formula  case  theory  remark  ∫(ρ↑ − ρ↓) dV over the atom's Voronoi cell [electrons]
monoclinic hafnium dioxide  O self-interstitial, charge +1, spin 1/2, about C1 symmetry, nucleus: Hf with 7 O at 2.04 to 2.29 Å, 3.58 Å from the atom with the most spin  r²SCAN on HSE06 geometries  -  -0.003
elemental silicon-I  complex of a monovacancy and substitutional Al, charge -1, spin 1, about D3d symmetry, nucleus: Si with 4 Si at 2.34 to 2.36 Å, 2.35 Å from the atom with the most spin, mean of 12 alike  PBEsol on HSE06 geometries  the ground state is unsure  0.022
β-carborundum  F substituting for C, 3C polytype, charge +2, spin 1/2, about C3v symmetry, nucleus: Si with 3 C at 1.81 to 1.82 Å, with the most spin, mean of 3 alike  DD-PBE0 on HSE06 geometries  probably depends on the cell's size  0.089
β-trisilicon tetranitride  As substituting for Si, charge -2, spin 1/2, about C1 symmetry, nucleus: Si with 4 N at 1.70 to 1.75 Å, 2.7 Å from the atom with the most spin  DD-PBE0 on HSE06 geometries  this charge is never the stable one  0.033